AsLiSe2(110) slab [No. 12], 5.4 Å thick; DFT-PBEsol; mean nearest-neighbour (NN) spacing: 2.446 Å; separation of the film's two opposite outermost atomic planes: 3.076 Å; min. internuclear distance: 2.348 Å
Ge3Si11 [No. 8], neutral Ge monovacancy (site 3 of 3), 56-atom supercell; DFT-PBEsol (remark: doubtful); net spin magnetisation per cell: 0.103 μB; maximum atom-resolved spin moment: 0.011 μB
YLuV2O8 [I-4m2], (100) surface, 3.6 Å film; DFT-PBE; surface energy: 0.6 J/m2
gallium aluminum bismuth arsenide (Ga2Al2Bi3As) [No. 42]; DFT-PBEsol; theoretical density: 6.334 g/cm3; mean nearest-neighbour (NN) spacing: 2.584 Å; a: 8.725 Å; b-axis lattice constant: 8.736 Å; lattice constant c: 12.32 Å; Bi–neighbour distance averaged over the 4 closest atoms: 2.733 Å
AgAuCu3Al5 [Cm]; DFT-PBE; theoretical density: 6.735 g/cm3; mean nearest-neighbour (NN) spacing: 2.511 Å; a: 12.37 Å; b-axis lattice constant: 4.179 Å; lattice constant c: 7.342 Å; β (conventional cell): 125.0 deg
BrCs2I(110) slab [No. 123], 9.3 Å thick; HSE06@PBE; computed Eg: 4.5 eV
rutile SnO2 [P42/mnm], (100) surface, 4.8 Å film; DFT-PBE; electron affinity: 6.3 eV [measured: SnO2 (P42/mnm): electron affinity = 4.8 eV]
hafnium zirconium titanium nitride (HfZr2Ti2N5) [No. 166], substitutional C on the N site (next to 6 Ti), x_C = 20%; revPBE; near-Fermi-level density of states (DOS, window half-width ≈ 0.4 eV): 0.322 states/eV per atom
AlAs2Ga4P3 [No. 8], neutral P monovacancy (next to 2 Al and 2 Ga), 30-atom supercell; DFT-PBE (remark: doubtful: the moment doesn't fit the electron count, so bands are partly filled on this k-mesh); net spin magnetisation per cell: 0.771 μB; maximum atom-resolved spin moment: 0.063 μB
Bi2BrCd2ClO4 [No. 6]; HSE06@PBE; computed Eg: 3.8 eV
iron selenide (FeSe) [No. 129], neutral Fe monovacancy, -1.5% biaxial strain in the (001) plane, 32-atom supercell; rev-vdW-DF2 (remark: doubtful: the cells may be in different spin or electronic states, so their differences needn't come from the stated change); near-Fermi-level density of states (DOS, window half-width ≈ 0.4 eV): 0.826 states/eV per atom; spin polarization near the Fermi level: -3.94 %; net spin magnetisation per cell: 0.704 μB; maximum atom-resolved spin moment: 0.468 μB
titanium chromium carbide (TiCrC2) [No. 166], (11-20) facet, 8.8 Å thick; DFT-r2SCAN (remark: doubtful: it includes the strain energy of another functional's geometry); surface energy: 2.9 J/m2